Simulation summary

Task: estimate the r2SCAN + spin-orbit coupling result for CsRbSr$_{2}$As$_{2}$ [P4mm].
Answer: SOC-induced valence-band spin splitting 0.00 meV and spin splitting of the conduction band 0.00 meV

Task: estimate the r2SCAN + spin-orbit coupling result for Ca5Si2Te2 [Cmce].
Answer: SOC-induced valence-band spin splitting 0.00 meV, valence-band spin-splitting coefficient α 0.00 eV Å, spin splitting of the conduction band 0.00 meV and CB spin-splitting coefficient α 0.00 eV Å

Task: estimate the r2SCAN + spin-orbit coupling result for Ba$_{2}$Zn$_{2}$P$_{2}$O [C2/m].
Answer: SOC-induced valence-band spin splitting 0.00 meV, valence-band spin-splitting coefficient α 0.00 eV Å, spin splitting of the conduction band 0.00 meV and CB spin-splitting coefficient α 0.00 eV Å

Task: estimate the r2SCAN + spin-orbit coupling result for C10H9ClN4OS [P-1].
Answer: SOC-induced valence-band spin splitting 0.00 meV, valence-band spin-splitting coefficient α 0.00 eV Å, spin splitting of the conduction band 0.00 meV and CB spin-splitting coefficient α 0.00 eV Å

Task: estimate the r2SCAN + spin-orbit coupling result for CsCdGaBr$_{4}$ [P2$_{1}$/m].
Answer: SOC-induced valence-band spin splitting 0.00 meV, valence-band spin-splitting coefficient α 0.00 eV Å, spin splitting of the conduction band 0.00 meV and CB spin-splitting coefficient α 0.00 eV Å

Q: What does r2SCAN + spin-orbit coupling give for C$_{4}$H$_{4}$B$_{2}$N$_{20}$ [P$\bar{1}$]?
A: The SOC-induced valence-band spin splitting is 0.00 meV, the valence-band spin-splitting coefficient α is 0.00 eV Å, the spin splitting of the conduction band is 0.00 meV and the CB spin-splitting coefficient α is 0.00 eV Å.

Q: What does r2SCAN + spin-orbit coupling give for Ca7Mg2N6 [C2/m]?
A: The SOC-induced valence-band spin splitting is 0.00 meV, the valence-band spin-splitting coefficient α is 0.00 eV Å, the spin splitting of the conduction band is 0.00 meV and the CB spin-splitting coefficient α is 0.00 eV Å.

Q: What does r2SCAN + spin-orbit coupling give for sodium strontium orthoborate [P2$_{1}$/c]?
A: The SOC-induced valence-band spin splitting is 0.00 meV, the valence-band spin-splitting coefficient α is 0.00 eV Å, the spin splitting of the conduction band is 0.00 meV and the CB spin-splitting coefficient α is 0.00 eV Å.

Q: What does r2SCAN + spin-orbit coupling give for Rb3Tl3HgCl8 [R-3m]?
A: The SOC-induced valence-band spin splitting is 0.00 meV, the valence-band spin-splitting coefficient α is 0.00 eV Å, the spin splitting of the conduction band is 0.00 meV and the CB spin-splitting coefficient α is 0.00 eV Å.

Q: What does r2SCAN + spin-orbit coupling give for TlAsBr3 [C2/m]?
A: The SOC-induced valence-band spin splitting is 0.00 meV, the valence-band spin-splitting coefficient α is 0.00 eV Å, the spin splitting of the conduction band is 0.00 meV and the CB spin-splitting coefficient α is 0.00 eV Å.

Task: estimate the r2SCAN + spin-orbit coupling result for BaAl2Se4 [Cccm].
Answer: SOC-induced valence-band spin splitting 0.00 meV, valence-band spin-splitting coefficient α 0.00 eV Å, spin splitting of the conduction band 0.00 meV and CB spin-splitting coefficient α 0.00 eV Å

Task: estimate the r2SCAN + spin-orbit coupling result for SrHgSiS4 [Ama2].
Answer: SOC-induced valence-band spin splitting 0.00 meV, valence-band spin-splitting coefficient α 0.07 eV Å, spin splitting of the conduction band 0.00 meV and CB spin-splitting coefficient α 0.08 eV Å

Task: estimate the r2SCAN + spin-orbit coupling result for Ba$_{3}$GaAs$_{3}$ [Cmce].
Answer: SOC-induced valence-band spin splitting 0.00 meV, valence-band spin-splitting coefficient α 0.00 eV Å, spin splitting of the conduction band 0.00 meV and CB spin-splitting coefficient α 0.00 eV Å

Task: estimate the r2SCAN + spin-orbit coupling result for SrBiBS4 [P21/m].
Answer: SOC-induced valence-band spin splitting 0.00 meV, valence-band spin-splitting coefficient α 0.00 eV Å, spin splitting of the conduction band 0.00 meV and CB spin-splitting coefficient α 0.00 eV Å

Task: estimate the r2SCAN + spin-orbit coupling result for SnGeS2 [P21/m].
Answer: SOC-induced valence-band spin splitting 0.00 meV, valence-band spin-splitting coefficient α 0.00 eV Å, spin splitting of the conduction band 0.00 meV and CB spin-splitting coefficient α 0.00 eV Å

Q: What does r2SCAN + spin-orbit coupling give for K$_{6}$CaCl$_{8}$ [Fm$\bar{3}$m]?
A: The SOC-induced valence-band spin splitting is 0.00 meV, the valence-band spin-splitting coefficient α is 0.00 eV Å, the spin splitting of the conduction band is 0.00 meV and the CB spin-splitting coefficient α is 0.00 eV Å.

Q: What does r2SCAN + spin-orbit coupling give for TlPb$_{4}$Sb$_{3}$O$_{13}$ [R3m]?
A: The SOC-induced valence-band spin splitting is 1 meV, the spin splitting of the conduction band is 0.00 meV and the CB spin-splitting coefficient α is 0.06 eV Å.

Task: estimate the r2SCAN + spin-orbit coupling result for RbSe$_{2}$IO$_{8}$ [C2/m].
Answer: SOC-induced valence-band spin splitting 0.00 meV, valence-band spin-splitting coefficient α 0.00 eV Å, spin splitting of the conduction band 0.00 meV and CB spin-splitting coefficient α 0.00 eV Å

Task: estimate the r2SCAN + spin-orbit coupling result for MgSe2O5 [Pbcn].
Answer: SOC-induced valence-band spin splitting 0.00 meV, valence-band spin-splitting coefficient α 0.00 eV Å, spin splitting of the conduction band 0.00 meV and CB spin-splitting coefficient α 0.00 eV Å

Q: What does r2SCAN + spin-orbit coupling give for In$_{2}$USnO$_{8}$ [Cmmm]?
A: The SOC-induced valence-band spin splitting is 0.00 meV, the valence-band spin-splitting coefficient α is 0.00 eV Å, the spin splitting of the conduction band is 0.00 meV and the CB spin-splitting coefficient α is 0.00 eV Å.

Task: estimate the r2SCAN + spin-orbit coupling result for Cs$_{2}$RbGaBi$_{2}$ [Ibam].
Answer: SOC-induced valence-band spin splitting 0.00 meV, valence-band spin-splitting coefficient α 0.00 eV Å, spin splitting of the conduction band 0.00 meV and CB spin-splitting coefficient α 0.00 eV Å

Task: estimate the r2SCAN + spin-orbit coupling result for FeC$_{6}$N$_{6}$H$_{4}$ [P2$_{1}$/c].
Answer: SOC-induced valence-band spin splitting 0.00 meV, valence-band spin-splitting coefficient α 0.00 eV Å, spin splitting of the conduction band 0.00 meV and CB spin-splitting coefficient α 0.00 eV Å

Q: What does r2SCAN + spin-orbit coupling give for As$_{2}$Se$_{2}$S [C2/m]?
A: The SOC-induced valence-band spin splitting is 0.00 meV, the valence-band spin-splitting coefficient α is 0.00 eV Å, the spin splitting of the conduction band is 0.00 meV and the CB spin-splitting coefficient α is 0.00 eV Å.

Task: estimate the r2SCAN + spin-orbit coupling result for CuInHfSe$_{3}$ [Cmcm].
Answer: SOC-induced valence-band spin splitting 0.00 meV, valence-band spin-splitting coefficient α 0.00 eV Å, spin splitting of the conduction band 0.00 meV and CB spin-splitting coefficient α 0.00 eV Å

Task: estimate the r2SCAN + spin-orbit coupling result for SrAsSe$_{3}$ [P2$_{1}$/c].
Answer: SOC-induced valence-band spin splitting 0.00 meV, valence-band spin-splitting coefficient α 0.00 eV Å, spin splitting of the conduction band 0.00 meV and CB spin-splitting coefficient α 0.00 eV Å

Q: What does r2SCAN + spin-orbit coupling give for C$_{12}$H$_{13}$N$_{5}$O$_{2}$ [P$\bar{1}$]?
A: The SOC-induced valence-band spin splitting is 0.00 meV, the valence-band spin-splitting coefficient α is 0.00 eV Å, the spin splitting of the conduction band is 0.00 meV and the CB spin-splitting coefficient α is 0.00 eV Å.

Task: estimate the r2SCAN + spin-orbit coupling result for C$_{10}$H$_{18}$O$_{5}$ [C2].
Answer: SOC-induced valence-band spin splitting 1 meV and spin splitting of the conduction band 0.00 meV

Q: What does r2SCAN + spin-orbit coupling give for ScIn(PO$_{4}$)$_{2}$ [I$\bar{4}$m2]?
A: The SOC-induced valence-band spin splitting is 0.00 meV and the spin splitting of the conduction band is 0.00 meV.

Task: estimate the r2SCAN + spin-orbit coupling result for BiScGeO$_{5}$ [C2/c].
Answer: SOC-induced valence-band spin splitting 0.00 meV, valence-band spin-splitting coefficient α 0.00 eV Å, spin splitting of the conduction band 0.00 meV and CB spin-splitting coefficient α 0.00 eV Å

Q: What does r2SCAN + spin-orbit coupling give for magnesium molybdate [C2/c]?
A: The SOC-induced valence-band spin splitting is 0.00 meV, the valence-band spin-splitting coefficient α is 0.00 eV Å, the spin splitting of the conduction band is 0.00 meV and the CB spin-splitting coefficient α is 0.00 eV Å.

Task: estimate the r2SCAN + spin-orbit coupling result for C5H16CdCl2O9P2 [P-1].
Answer: SOC-induced valence-band spin splitting 0.00 meV, valence-band spin-splitting coefficient α 0.00 eV Å, spin splitting of the conduction band 0.00 meV and CB spin-splitting coefficient α 0.00 eV Å

Task: estimate the r2SCAN + spin-orbit coupling result for GaPSe$_{2}$S$_{2}$ [P222].
Answer: SOC-induced valence-band spin splitting 0.00 meV, spin splitting of the conduction band 0.00 meV and CB spin-splitting coefficient α 0.08 eV Å